Calculated properties

| compound | symmetry | case | theory | result |
|---|---|---|---|---|
| Gd2Mg3Al | R-3m | - | DFT (r2SCAN) | theoretical density 4.66 g cm⁻³; cohesive energy 3.00 eV/atom; N(EF) 0.61 per eV per atom |
| trigonal MgNi11H6 | P-3m1 | - | DFT-PBE | theoretical density 7.61 g cm⁻³; energy relative to the most stable decomposition products 13 meV atom⁻¹; cohesive energy 3.80 eV/atom; N(EF) 0.84 per eV per atom |
| rhombohedral BaCrF4 | R-3 | - | r²SCAN+U | theoretical density 4.18 g cm⁻³ |
| BaTaF7 | R3 | - | DFT-PBE | theoretical density 5.54 g cm⁻³; energy relative to the most stable decomposition products 21 meV atom⁻¹; cohesive energy 5.54 eV/atom |
| monoclinic RbAuSeO4 | P21/m | - | r²SCAN+rVV10 | theoretical density 5.70 g cm⁻³; energy relative to the most stable decomposition products 69 meV atom⁻¹; cohesive energy 3.62 eV/atom |
| ScCrB4 | Cmmm | - | DFT-PBE | theoretical density 4.33 g cm⁻³; energy relative to the most stable decomposition products 8 meV atom⁻¹; cohesive energy 6.24 eV/atom; N(EF) 0.07 per eV per atom |
| rhombohedral LuZrNS | R3m | - | DFT-PBE | theoretical density 8.29 g cm⁻³; energy relative to the most stable decomposition products 53 meV atom⁻¹; cohesive energy 6.40 eV/atom; N(EF) 0.07 per eV per atom |
| CaLaYO4 | Cmc21 | - | DFT (r2SCAN) | theoretical density 5.31 g cm⁻³; cohesive energy 6.65 eV/atom |
| UCo3NiB | P6/mmm | - | DFT (r2SCAN) | theoretical density 11.28 g cm⁻³; energy relative to the most stable decomposition products 22 meV atom⁻¹; cohesive energy 5.30 eV/atom; N(EF) 0.80 per eV per atom |
| rhombohedral Na3Sb2Te3 | R3 | no spin | r²SCAN+rVV10 | theoretical density 4.23 g cm⁻³; cohesive energy 2.61 eV/atom |
| tetragonal K2LiYSb2 | P-4m2 | - | DFT (r2SCAN) | theoretical density 3.37 g cm⁻³; energy relative to the most stable decomposition products -20 meV atom⁻¹; cohesive energy 2.99 eV/atom |
| tetragonal Ca2MnAs2 | P42/mcm | - | DFT (r2SCAN) | theoretical density 3.96 g cm⁻³; cohesive energy 3.75 eV/atom |